DFT results

- β-Si3N4 (P63/m), Mg on Si's site next to Si on N's site, charge -2, C1 but nearly Cs symmetry, local vibrational mode: the highest of 4 found about its light atoms, mostly of atoms other than the defect's Mg: r²SCAN (remark: further local modes may be missing) harmonic wavenumber 1213 cm-1, harmonic wavenumber (¹⁵N in place of ¹⁴N at an N 1.88 Å from the defect's Mg) 1182 cm-1
- pristine Cu(111), reaction MoO2Cl2 → MoO2Cl* + Cl* at a full inhibitor layer of ethanol (bound by EtOH → C2H5O* + ½ H2; 4.7 per nm²), slab cell with a surface area of 1.48 nm²: optB88-vdW//r²SCAN+rVV10 (remark: not checked against measurements) transition-state energy (relative to the separated reactants) -1.62 eV, activation barrier (from the adsorbed state) -0.04 eV, shift of the transition-state energy by the inhibitor (inhibited less uninhibited surface, each at its best site) -0.81 eV, reaction energy (from the separated reactants to the adsorbed products) -1.76 eV